DFT results

CH3CH2CH3/CoSi2(110) with mixed Co/Si termination was studied in rev-vdW-DF2, where its r(C–C) within the adsorbate equals 1.52 Å.